Calculated properties

Formula	Symmetry	Case	Method	d_min(P–Hf), q = 0 [Å]	off-centre displacement of the P atom at charge 0 [Å]	d_min(P–Hf), q = -1 [Å]	off-centre displacement of the P atom at charge -1 [Å]
HfO2	Pca21	P on O's site, on the 4a site with 3 Hf + 1 O neighbours at a mean 2.21 Å	r²SCAN	2.37	0.44	2.36	0.55